Calculations on Co on C's site in C (Fd-3m) (charge -1, spin 1, about C3v symmetry, nucleus: C with 4 C at 1.53 to 1.55 Å, 3.86 Å from the atom with the most spin, mean of 3 alike) with DD-PBE0 on HSE06 geometries yield an isotropic HFCC for ¹³C of 4.88 MHz, a dipolar part of the ¹³C hyperfine interaction, (A∥ − A_iso)/2 of 0.66 MHz and a spin density integrated over the atom's Voronoi cell of 0.008 electrons.

With DD-PBE0 on HSE06 geometries, we obtain for Pt_{Si} in zinc-blende carborundum (3C polytype, charge -1, spin 3/2, about Td symmetry, nucleus: C with 4 Si at 1.88 to 1.89 Å, 5.66 Å from the atom with the most spin, mean of 4 alike) an isotropic HFCC for ¹³C of 1.45 MHz, a dipolar part of the ¹³C hyperfine interaction, (A∥ − A_iso)/2 of 0.06 MHz and a spin density integrated over the atom's Voronoi cell of 0.002 electrons.

Calculations on Mg_{Hf}-C_{O} in hafnium zirconate (Pc) (polar orthorhombic phase, Hf and Zr in alternate (001) planes, charge -1, spin 1/2, on the O site with 2 Hf and 1 Zr at a mean 2.11 Å, about C1 symmetry, nucleus: C with 1 O at 1.40 Å, 1 Hf at 2.21 Å, 2 Zr at 2.31 to 2.54 Å and 1 Mg at 2.33 Å, part of the defect and with the most spin) with DFT-HSE06 yield an isotropic HFCC for ¹³C of 48.9 MHz, a dipolar part of the ¹³C hyperfine interaction, (A∥ − A_iso)/2 of 58.3 MHz, a spin density integrated over the atom's Voronoi cell of 0.614 electrons, a net s-electron spin within the atom's projector augmented-wave sphere of 0.018 electrons and a site-projected net spin of p character (PAW sphere) of 0.314 electrons.

Calculations on C on B's site next to Si on B's site in BN (F-43m) (charge +1, spin 1/2, about Cs symmetry, nucleus: C with 3 N at 1.45 Å, part of the defect and with the most spin) with r2SCAN on HSE06 geometries (remark: this charge is never the stable one; in a test radical the isotropic part was over 25% off the all-electron value) yield an isotropic HFCC for ¹³C of 228 MHz and a dipolar part of the ¹³C hyperfine interaction, (A∥ − A_iso)/2 of 83.5 MHz.

With DFT-HSE06, we obtain for Si_{Zr}-C_{O} in monoclinic zirconium(IV) oxide (P21/c) (charge +3, spin 1/2, on the O site with 3 Zr at a mean 2.09 Å, about C1 symmetry, nucleus: C with 2 O at 1.33 to 1.37 Å, 1 Si at 1.85 Å and 1 Zr at 2.73 Å, part of the defect and with the most spin) an isotropic HFCC for ¹³C of 109 MHz, a dipolar part of the ¹³C hyperfine interaction, (A∥ − A_iso)/2 of 52.9 MHz, a spin density integrated over the atom's Voronoi cell of 0.548 electrons, a net s-electron spin within the atom's projector augmented-wave sphere of 0.024 electrons and a site-projected net spin of p character (PAW sphere) of 0.266 electrons.

Calculations on Zn_{Al}-C_{Al} in α-aluminum(III) oxide (R-3c) (charge +2, spin 1, about C1 symmetry, nucleus: C with 3 O at 1.28 to 1.30 Å, part of the defect, 2.81 Å from the atom with the most spin) with PBEsol on HSE06 geometries yield an isotropic HFCC for ¹³C of -0.21 MHz, a dipolar part of the ¹³C hyperfine interaction, (A∥ − A_iso)/2 of 0.35 MHz and a spin density integrated over the atom's Voronoi cell of 0.000 electrons.

Calculations on W_{Hf}-C_{O} in monoclinic hafnium(IV) oxide (P21/c) (charge -1, spin 1/2, on the O site with 4 Hf at a mean 2.20 Å, about C1 symmetry, nucleus: C with 1 W at 1.85 Å and 3 Hf at 2.26 to 2.32 Å, part of the defect, 1.85 Å from the atom with the most spin) with r2SCAN on HSE06 geometries (remark: in a test radical the isotropic part was over 25% off the all-electron value) yield an isotropic HFCC for ¹³C of -13.0 MHz and a dipolar part of the ¹³C hyperfine interaction, (A∥ − A_iso)/2 of 3.81 MHz.

With r2SCAN on HSE06 geometries, we obtain for N_{O}-C_{N} in sinoite (disilicon dinitride oxide) (charge -1, spin 1/2, about C1 symmetry, nucleus: C with 3 Si at 1.79 to 1.82 Å, part of the defect and with the most spin) (remark: in a test radical the isotropic part was over 25% off the all-electron value) an isotropic HFCC for ¹³C of 103 MHz and a dipolar part of the ¹³C hyperfine interaction, (A∥ − A_iso)/2 of 64.0 MHz.